First-principles data

HSE06 gives interstitial oxygen near the interface between HfO2 and Ge(001) (7.2 Å into the Ge from interface 2, the lower (001) face of Ge against HfO2, bonded to 2 Ge at charge 0, Fermi level at the VBM of Ge, against O2 molecules) (remark: one site in one model; not checked against measurements) a ΔH_f (q = 0) of -1.23 eV. HISS predicts that an O vacancy near the interface of Hf0.5Zr0.5O2/SiO2 on Si(001) (0.1 Å into the amorphous SiO2 from interface 2, the first interface of SiO2 with Hf0.5Zr0.5O2, at a site bonded to 1 Hf + 1 Si + 1 Zr, Fermi level at the VBM of Si, against O2 molecules) (remark: one site in one model; not converged with the cell's size; not checked against measurements) has a ΔH_f (q = +2) of 4.29 eV. HISS gives oxygen vacancy near the SiO2/Si(110) interface (2.4 Å from interface 1 on the amorphous SiO2 side, bonded to 2 Si atoms, E_F at the valence-band top of Si, relative to molecular O2) (remark: one site in one model; not converged with the cell's size; not checked against measurements) a ΔH_f (q = +2) of 7.46 eV. RPBE//rev-vdW-DF2 gives C2H5 adsorbed on θ-CuAl2(101) (Al/Cu-terminated) (remark: the same calculation in rev-vdW-DF2 missed its lab check) a formation energy relative to CH4(g) and H2(g) of 1.50 eV. RPBE//rev-vdW-DF2 predicts that the Si-terminated HfSi(210) slab with SiBr2Cl adsorbed (bulk axes b < c < a) (remark: the same calculation in rev-vdW-DF2 missed its lab check; some starts fell apart, so it may be short-lived) has a formation energy relative to HCl(g), SiH4(g), HBr(g) and H2(g) of -3.13 eV. optB88-vdW//rev-vdW-DF2 predicts that NH2NH adsorbed on the (111) surface of iridium precovered with 1.9 hfac per nm² (1.61 nm² cell, hfac: hexafluoroacetylacetonate) (remark: the same calculation in rev-vdW-DF2 missed its lab check on clean surfaces) has a formation energy relative to NH3(g) and H2(g) of 0.11 eV. HISS gives H_i near the Al2O3/Al0.25Ga0.75N(0001) interface (5.1 Å into a-Al2O3, interface 1 = Ga-face (0001) Al0.25Ga0.75N in contact with Al2O3, 1 O bonding in the +1 charge state, 2 Al bonding in the -1 charge state, Fermi energy at the Al0.25Ga0.75N VBM, H2 molecules as reference) (remark: one site in one model; the H stays a proton, with its electrons on the stack's own atoms; not checked against measurements) a ΔH_f (q = 0) of 2.31 eV. r2SCAN+rVV10//rev-vdW-DF2 predicts that Mo(PF3)5 adsorbed on Mo/N-terminated β-Mo2N(001) (remark: the same calculation in rev-vdW-DF2 missed its lab check; some starts fell apart, so it may be short-lived) has an energy of formation from Mo(s), HF(g), PH3(g) and H2(g) of -13.34 eV. rev-vdW-DF2 predicts that CH3CH2O adsorbed on Mo(110) precovered with 1.1 PhMe per nm² (A = 1.75 nm²) (remark: this method missed its lab check on clean surfaces) has a ΔE_form with CH4, H2O and H2 gases as the energy reference of -0.09 eV. HSE06 gives V_Si near the interface of SiO2 on the 4H polytype of SiC, (11-20) face (3.8 Å into the 4H-SiC from interface 1, at a site bonded to 4 C, Fermi level at the VBM of 4H-SiC, against Si) (remark: one site in one model; the defect moves or rebonds away from this site; not checked against measurements) a ΔH_f (q = +2) of 4.07 eV, a ΔH_f (q = +1) of 5.21 eV and a ΔH_f (q = 0) of 7.24 eV. r²SCAN gives O interstitial in an amorphous In-Ga mixed oxide (In:Ga = 1:1 by moles of metal) (at a site where it rests at charge 0 as a peroxide ion, with O bonded to In at 2.17 Å, In at 2.19 Å, and O bonded to Ga at 1.96 Å, Ga at 2.20 Å, In at 2.29 Å, Fermi level at the conduction band minimum, against ½O2) (remark: a learned potential made the glass; not checked against measurements, and a related check on crystals missed; one site in one model; includes a lasting rearrangement of the glass) a charged-state formation energy (q = -2) of -0.94 eV. HSE06 gives interstitial oxygen near the interface between Al2O3 and Si(001) (0.5 Å into the amorphous Al2O3 from interface 2, the lower (001) face of Si against Al2O3, bonded to 2 Si at charge 0, bonded to 3 Al at charge -2, Fermi level at the VBM of Si, against O2 molecules) (remark: one site in one model; includes a wider rearrangement of the stack; the defect moves or rebonds away from this site; not converged with the cell's size; its depth differs with its charge; not checked against measurements) a ΔH_f (q = -2) of -0.94 eV. HSE06 predicts that an O vacancy near the interface of GeO2 on Ge(001) (0.4 Å into the amorphous GeO2 from interface 1, at a site bonded to 2 Ge, Fermi level at the VBM of Ge, against O2 molecules) (remark: one site in one model; not converged with the cell's size; not checked against measurements) has a ΔH_f (q = +2) of 3.89 eV. HSE06 (relaxed in HSE06) gives F interstitial in an amorphous Ga-Zn mixed oxide (Ga:Zn = 1:2 by moles of metal) (site where it relaxes to a fluoride ion in the -1 charge state, d(F–Ga) = 1.92 Å, d(F–Zn) = 2.25, 2.31 Å, E_F = E_C, μ_F = ½E(F2)) (remark: a learned potential made the glass; not checked against measurements; one site in one model; includes a lasting rearrangement of the glass) a charged-state formation energy (q = -1) of -3.08 eV. RPBE//rev-vdW-DF2 predicts that Al(C2H5)(CH3O) adsorbed on Al-terminated D023-ZrAl3(110) (remark: the same calculation in rev-vdW-DF2 missed its lab check) has an energy of formation from Al(s), CH4(g), H2O(g) and H2(g) of 1.20 eV. DD-PBE0 predicts that amorphous gallium zinc oxide (1:5 Ga:Zn) with one O replaced by F (mean over sites, E_F = E_c, versus ½F2 and ½O2) (remark: a learned potential made the glass; not checked against measurements) has a charged-state formation energy (q = +1) of -0.17 eV. HSE06 gives a germanium vacancy close to the interface between SiO2 and Si0.75Ge0.25(110) strained to the Si lattice constant (2.9 Å deep on the Si0.75Ge0.25 side of interface 1, site with 1 Ge and 3 Si bonds, E_F = E_VBM(Si0.75Ge0.25), μ from Ge) (remark: one site in one model; not checked against measurements) a ΔH_f (q = -1) of 4.03 eV and a ΔH_f (q = -2) of 4.80 eV. optB88-vdW//rev-vdW-DF2 gives SiH3SiH2 on Me-amd-precovered Ru(10-15) (2.4 Me-amd/nm²) (1.69 nm² cell, Me-amd: N,N'-dimethylacetamidinate) (remark: the same calculation in rev-vdW-DF2 missed its lab check on clean surfaces; an adsorbate has partly split; an adsorbed state may be short-lived) a formation energy relative to SiH4(g) and H2(g) of -3.40 eV. HSE06 gives Zn on Al's site near the interface of amorphous Al2O3 on amorphous InGaZnO4 (0.4 Å into the amorphous Al2O3 from interface 2, at a site bonded to 4 O, Fermi level at the VBM of amorphous InGaZnO4, against hcp Zn and fcc Al) (remark: one site in one model; a hybrid's energy for a metal is a doubtful reference; not checked against measurements) a ΔH_f (q = +1) of 4.76 eV and a ΔH_f (q = -1) of 7.16 eV. r²SCAN gives an O vacancy capturing one H in amorphous In-Sn-O (In:Sn = 5:1) (mean over sites, E_F = E_c, versus ½O2 and ½H2) (remark: a learned potential made the glass; not checked against measurements; some of its traps are shallow in r2SCAN, and may ionise in a larger cell; at some sites another trap is over 1 eV lower) a charged-state formation energy (q = -1) of 5.48 eV. r²SCAN gives an As vacancy near the Al2O3/In0.5Ga0.5As(001) interface with As termination (1.1 Å into the In0.5Ga0.5As from interface 1, the upper As-terminated (001) face of In0.5Ga0.5As against Al2O3, at a site bonded to 1 Al + 1 Ga + 1 In, Fermi level at the VBM of In0.5Ga0.5As, against grey As) (remark: one site in one model; a charge may be bound only by the small cell; not checked against measurements) a ΔH_f (q = 0) of 1.61 eV. HISS gives an O vacancy near the interface of HfO2 on SiO2 on Si(001) (2.3 Å into the amorphous SiO2 from interface 3, the second interface of SiO2 with HfO2, at a site bonded to 2 Si, Fermi level at the VBM of Si, against O2 molecules) (remark: one site in one model; includes a wider rearrangement of the stack; not converged with the cell's size; not checked against measurements) a ΔH_f (q = +2) of 5.68 eV. r²SCAN predicts that interstitial H near the interface of HfO2 on GaAs(110) (0.0 Å into the GaAs from interface 2, the lower (110) face of GaAs against HfO2, bonded to 1 H at charge +1, bonded to 1 Hf at charge -1, Fermi level at the VBM of GaAs, against H2 molecules) (remark: one site in one model; not checked against measurements) has a ΔH_f (q = -1) of 1.38 eV. HSE06 gives H at an interstitial site in amorphous In-W-Zn oxide (In:W:Zn = 3:1:2 at. ratio) (mean across 4 OH sites, each with 2 In and 1 Zn next to its O, Fermi level at the bottom of the conduction band, with respect to ½H2) (remark: a learned potential made the glass; not checked against measurements; single trapped electrons weren't searched, and may be lower in hybrids) a charged-state formation energy (q = +1) of -0.30 eV. HSE06 predicts that H interstitial in an amorphous In-Si mixed oxide (In:Si = 14:1 by moles of metal) (mean over 7 sites with 2 In in the first shell, E_F at the CBM, with respect to ½H2) (remark: a learned potential made the glass; not checked against measurements) has a ΔE_f for q = -1, considering only hydridic H for q = -1 of 1.54 eV. r2SCAN+rVV10//rev-vdW-DF2 predicts that the adsorbed Ta(CH3OH)(CH3O)3(NH2) species on the N-terminated (10-11) facet of ε-phase TaN (remark: the same calculation in rev-vdW-DF2 missed its lab check) has a formation energy relative to Ta(s), CH4(g), H2O(g), NH3(g) and H2(g) of -3.27 eV. HISS predicts that interstitial O near the interface of amorphous Al2O3 on amorphous SiO2 (3.4 Å into the amorphous Al2O3 from interface 1, bonded to 1 O + 1 Si at charge +1, bonded to 2 Si at charge -2, Fermi level at the VBM of amorphous Al2O3, against O2 molecules) (remark: one site in one model; the defect moves or rebonds away from this site; not checked against measurements) has a ΔH_f (q = 0) of 1.00 eV. r2SCAN+rVV10//rev-vdW-DF2 gives CHCO adsorbed on the Al/Ru termination of RuAl(110) (remark: the same calculation in rev-vdW-DF2 missed its lab check; the slab's lower magnetic state isn't used) a ΔE_form with CH4, H2O and H2 gases as the energy reference of 2.56 eV. HISS predicts that H interstitial near the interface of a-SiO2 and the (-201) face of β-phase Ga2O3 (5.9 Å into the amorphous SiO2 from interface 2, bonded to 1 O at charge +1, bonded to 1 Si at charge -1, Fermi level at the VBM of β-Ga2O3, against H2 molecules) (remark: one site in one model; not checked against measurements) has a ΔH_f (q = 0) of 2.29 eV. HSE06 gives interstitial O near the interface of amorphous HfO2 on amorphous InGa3Zn2O8 (0.1 Å into the amorphous HfO2 from interface 2, bonded to 1 In + 2 O at charge +2, bonded to 2 Ga + 1 In + 1 Zn at charge -2, Fermi level at the VBM of amorphous InGa3Zn2O8, against O2 molecules) (remark: one site in one model; the defect moves or rebonds away from this site; its depth differs with its charge; not checked against measurements) a ΔH_f (q = +1) of -0.48 eV. optB88-vdW//rev-vdW-DF2 gives SiH3* on Si-terminated IrSi(011) (b < a < c) at a preadsorbed Cl coverage of 8.9 nm⁻² (A = 1.57 nm²) (remark: the same calculation in rev-vdW-DF2 missed its lab check on clean surfaces) a formation energy relative to SiH4(g) and H2(g) of -0.96 eV. r²SCAN gives V_O near the a-SiO2/a-InGaZnO4 interface (5.6 Å deep in a-SiO2 from interface 1, bonded to 2 Si, for E_F at the valence band edge of a-InGaZnO4 and O2 molecules as the reservoir) (remark: one site in one model; a lower state of another sort isn't counted; not converged with the cell's size; not checked against measurements) a ΔH_f (q = +2) of 0.43 eV.